Computed values

Crystal; Case; Method; Remark; Ge 3d5/2 XPS binding energy referred to the vacuum level of the surface before adsorption and calibrated to a single measured peak [eV]; ΔBE(Ge 3d5/2) vs. the substrate peak [eV]
clean Si0.5Ge0.5(100)-p(2×2) with buckled dimers; "surface Ge atom (bonded to 3 Si, and to Si of the adsorbate; 0.5 Å below the adsorbate-free surface's top heavy atom) beside reacted SiHCl3 (split into Cl2HSi (on Ge) and Cl (on Si)), adsorbed at an areal density of 0.82/nm²"; HSE06 ΔSCF on r²SCAN+rVV10 geometries; "its lab check passed, but had no case like this; one random arrangement of the alloy; a 3p hole stands in for the 3d one; other products may be lower"; 34.17; 0.23